Simulation summary

Q: What does transition-state theory on r2SCAN+rVV10 give for MoO2Cl2 adsorbed on a full inhibitor layer of benzaldehyde (bound by benzaldehyde → C7H5O* + ½ H2; 2.0 per nm²) on pristine Mo(110) (A = 1.54 nm², P = 10 Pa) (remark: not checked against measurements; with estimated vibrations)?
A: The log10 of the equilibrium fractional coverage by the intact molecule, ignoring reactions (400 °C) is 0.0.

Task: estimate the DFT (r2SCAN) result for H diffusing interstitially in hexagonal vanadium aluminium carbide (space group P63/mmc) (highest-energy transition state of (001) in-plane migration, H with 1 Al and 2 V neighbors).
Answer: vibrational energy ħω of H in the fixed host (lower of two modes across the path) 212 meV and vibrational energy ħω of H in the fixed host (higher of two modes across the path) 227 meV